Computed values

Cs3BrI2 (#123) | DFT-LDA (remark: without LO-TO splitting) | top optical phonon 98 cm-1